Calculated properties

| Crystal | Symmetry | Case | Theory | Result |
|---|---|---|---|---|
| InAlAsSb | P3m1 | +1% strain along [11-20], no Poisson relaxation | GGA-PBEsol | E_strained − E_unstrained 0.739 meV atom⁻¹; tension-positive uniaxial stress 0.841 GPa |
| TaNb6C7 | R-3m | using the TaNb6N7 cell parameters | GGA-PBE | average DOS within approximately ±0.4 eV of the Fermi level 0.353 states/eV per atom |
| HfZr2TiO8 | P2 | at 1.5 GPa | GGA-PBEsol | volume 13.3 Å³ per atom |
| CsNaO8I2 | R-3m | - | GGA-PBE | electron band mass 0.62 m₀ |